Calculated properties

Compound  Space group  Method  Result
LiNbPtZn  No. 216  LDA (VWN)  theoretical minimum direct energy gap 0.748 eV
CaHF  Pmmn  HSE06  theoretical energy band gap 3.82 eV